Within DFT (PBEsol), a (110) slab of CaRhN (P4/mmm) (d_slab = 7.5 Å) is found to have a surface energy of 0.84 J/m².

Within DFT (PBEsol), the (110) surface of Ru2Pt2NiAl5 (P4/mmm) (8.6 Å film) is found to have a surface energy of 1.85 J/m².

A (110) slab of La2BiTe (I41/amd) (d_slab = 9.2 Å) was studied in HISS (remark: doubtful: it includes the strain energy of another functional's geometry), where its surface energy equals 0.86 J/m².

A (100) slab of SrRuPF (P4/nmm) (d_slab = 6.0 Å) was studied in HISS (remark: doubtful: it includes the strain energy of another functional's geometry), where its surface energy equals 1.36 J/m².

Within EAM (force field), a (100) slab of Ni3Cu (Imm2) (d_slab = 7.4 Å) is found to have a surface energy of 3.13 J/m².

Within BLYP, a (100) slab of Pb2SeTe (I41/amd) (d_slab = 15.7 Å) (remark: doubtful: it includes the strain energy of another functional's geometry) is found to have a surface energy of 0.02 J/m².

Within r2SCAN meta-GGA, a (010) slab of Pd3AgTe (P21/m) (d_slab = 9.4 Å) is found to have a surface energy of 0.79 J/m².

A (100) slab of BaPt2Ga2 (P4/nmm) (d_slab = 4.4 Å) was studied in DFT (PBEsol), where its surface energy equals 0.84 J/m².

A (110) slab of Heusler YAu2In (d_slab = 9.7 Å) was studied in r2SCAN meta-GGA, where its surface energy equals 1.03 J/m².

Within r²SCAN+D4, a (110) slab of MgCdTe2 (Pmc21) (d_slab = 15.8 Å) is found to have a surface energy of 0.37 J/m².

A (10-10) slab of La3Rh2NiSn3 (P-62m) (d_slab = 12.9 Å) was studied in DFT (PBEsol), where its surface energy equals 1.20 J/m².

A (11-20) slab of Na2Li2SrP2 (R-3m) (d_slab = 8.8 Å) was studied in HSE12s (remark: doubtful: it includes the strain energy of another functional's geometry), where its surface energy equals 0.70 J/m².

Within DFT (PBEsol), a (0001) slab of ScAl2Si2 (P-3m1) (d_slab = 12.3 Å) is found to have a surface energy of 1.08 J/m².

Within DFT (PBEsol), the (110) surface of MgTiCuIn (P4mm) (8.5 Å film) is found to have a surface energy of 1.22 J/m².

A (110) slab of Pb3SSeTe (P21/m) (d_slab = 7.7 Å) was studied in PET-MAD-S 1.6 (machine-learned potential), where its surface energy equals 0.26 J/m².

A (010) slab of CdSnO3 (P21/m) (d_slab = 9.8 Å) was studied in HSE06 hybrid DFT, where its surface energy equals 1.08 J/m².

Within PET-OMat-S (machine-learned potential), a (10-10) slab of Sr5Mg (P-62m) (d_slab = 6.1 Å) is found to have a surface energy of 0.33 J/m².

A (110) slab of CrIr (P4/mmm) (d_slab = 5.6 Å) was studied in r2SCAN meta-GGA (remark: doubtful: it includes the strain energy of another functional's geometry), where its surface energy equals 2.76 J/m².

A (11-20) slab of InAl3As3Sb (P3m1) (d_slab = 4.2 Å) was studied in r2SCAN meta-GGA, where its surface energy equals 0.52 J/m².

A (101) slab of CrN (I4/m) (d_slab = 8.5 Å) was studied in SevenNet-l3i5 (machine-learned potential), where its surface energy equals 0.86 J/m².

A (11-20) slab of Ti4AuC2As (P-6m2) (d_slab = 7.7 Å) was studied in DFT (PBEsol), where its surface energy equals 2.21 J/m².

A (100) slab of Ta4AlSi (I422) (d_slab = 12.4 Å) was studied in MACE-MPA-0 (machine-learned potential), where its surface energy equals 2.53 J/m².

A (110) slab of Co4ZnAl5 (P4/mmm) (d_slab = 6.0 Å) was studied in DFT (PBEsol), where its surface energy equals 2.02 J/m².

A (110) slab of PtAu5Ag4 (P4/mmm) (d_slab = 8.1 Å) was studied in HSE06 hybrid DFT (remark: doubtful: it includes the strain energy of another functional's geometry), where its surface energy equals 0.99 J/m².

Within DFT (PBEsol), a (110) slab of Rb2VF2Cl4 (C2/m) (d_slab = 16.8 Å) is found to have a surface energy of 0.07 J/m².

A (10-10) slab of MgScGa (P63/mmc) (d_slab = 4.1 Å) was studied in MACE-MPA-0 (machine-learned potential), where its surface energy equals 1.28 J/m².

A (100) slab of MgPt5Pd2 (I4/mmm) (d_slab = 5.8 Å) was studied in BEEF-vdW (remark: doubtful: it includes the strain energy of another functional's geometry), where its surface energy equals 1.77 J/m².

Within DFT-LDA, a (110) slab of MgZrNi2Bi2 (I-42d) (d_slab = 10.9 Å) (remark: doubtful: it includes the strain energy of another functional's geometry) is found to have a surface energy of 1.40 J/m².

Within DFT (PBEsol), a (110) slab of Ni5In3Sn2 (Cmcm) (d_slab = 7.9 Å) is found to have a surface energy of 1.48 J/m².

The (10-10) surface of Sc3Zn4Si2 (P-62m) (5.6 Å film) was studied in r2SCAN meta-GGA, where its surface energy equals 1.67 J/m².

Within HSE03, a (001) slab of Ta2Mn (I4/mmm) (d_slab = 4.8 Å) (remark: doubtful: it includes the strain energy of another functional's geometry) is found to have a surface energy of 3.33 J/m².

Within HSE06 hybrid DFT, the (10-10) surface of Mg5Bi (P-62m) (4.8 Å film) (remark: doubtful: it includes the strain energy of another functional's geometry) is found to have a surface energy of 0.69 J/m².